First-principles data

With HSEsol, we obtain for Pb_Al in Ag3Al (C2/m, monoclinic) (1 in 8) a near-Fermi-level density of states (DOS, window half-width ≈ 0.4 eV) of 0.247 states/eV per atom.